A (11-20)-oriented surface of KZnP [#194] (6.1 Å thick) was studied in HISS, where its computed VBM–CBM gap equals 2.0 eV.

Within hybrid DFT (HSE06), a (100)-oriented surface of Sc2Pd2Sn [#127] (15.0 Å thick) is found to have a computed VBM–CBM gap of 0.0 eV.

Within DFT (r2SCAN), a (010)-oriented surface of CoPTe [#29] (5.8 Å thick) is found to have a computed VBM–CBM gap of 0.7 eV.

A sheet of TeAsCl [P3m1] (3 layers) was studied in HISS, where its computed VBM–CBM gap equals 0.0 eV.

A (100)-oriented surface of BeAg2SnTe4 [#121] (6.1 Å thick) was studied in hybrid DFT (HSE06), where its computed VBM–CBM gap equals 1.1 eV.

Within HISS, the (100) surface of Na3H2I [Immm] (8.6 Å film) is found to have a computed VBM–CBM gap of 4.8 eV.

Within DFT (r2SCAN), a slab model of the (10-11) surface of Ta6Mo (≈8-Å-thick layer, film plane {653} in the underlying cubic frame, outermost Ta exchanged for V) is found to have a computed VBM–CBM gap of 0.0 eV.

A (100)-oriented surface of Ir4Rh5 [#139] (8.1 Å thick) was studied in hybrid DFT (HSE06), where its computed VBM–CBM gap equals 0.0 eV.

Sc5In2Al [#139] was studied in hybrid DFT (HSE06), where its computed VBM–CBM gap equals 0.0 eV.

La6AlSb2 [#189] was studied in HSE12, where its computed VBM–CBM gap equals 0.0 eV.

Within hybrid DFT (HSE06), a slab model of the (100) surface of BaMgGa3 (thickness ≈ 14 Å) is found to have a computed VBM–CBM gap of 0.0 eV.

Within DFT-PBEsol, a (101)-oriented surface of NaAlH4 [#88] (4.5 Å thick) is found to have a computed VBM–CBM gap of 4.6 eV.

A (110)-oriented surface of MgFeRhPt [#216] (8.6 Å thick) was studied in HISS, where its computed VBM–CBM gap equals 0.0 eV.

BeZnGe2As4 [#82] was studied in DFT-PBEsol, where its computed VBM–CBM gap equals 0.5 eV.

A (110)-oriented surface of BaMg3 [#225] (22.0 Å thick) was studied in N12-SX, where its computed VBM–CBM gap equals 0.0 eV.

Within hybrid DFT (HSE06), a slab model of the (100) surface of SrScHfPt2 (roughly 9 Å in thickness, outermost Pt sites occupied by Ni) is found to have a computed VBM–CBM gap of 0.0 eV.

A (001)-oriented surface of CaMg4Pd2 [#136] (6.6 Å thick) was studied in hybrid DFT (HSE06), where its computed VBM–CBM gap equals 0.0 eV.

InGa3PSb3 [#38] was studied in DFT-PBEsol, where its computed VBM–CBM gap equals 0.0 eV.

A (001)-oriented surface of LaAgZn2 [#62] (15.3 Å thick) was studied in HISS, where its computed VBM–CBM gap equals 0.0 eV.

The (001) surface of ScSi [Pnma] (5.3 Å film) was studied in DFT (LDA), where its computed VBM–CBM gap equals 0.0 eV. Measurements on bulk ScSi (Cmcm) find a band gap of 0 eV (metallic, no gap).

Within DFT (r2SCAN), ScHCl [R-3m] is found to have a computed VBM–CBM gap of 0.0 eV.

A (110)-oriented surface of VSnO4 [#109] (4.6 Å thick) was studied in GAM, where its computed VBM–CBM gap equals 0.0 eV.

YFeF6 [#12] was studied in DFT (LDA), where its computed VBM–CBM gap equals 1.5 eV.

Within HSEsol, a (110)-oriented surface of TiV5 [#12] (7.3 Å thick) is found to have a computed VBM–CBM gap of 0.0 eV.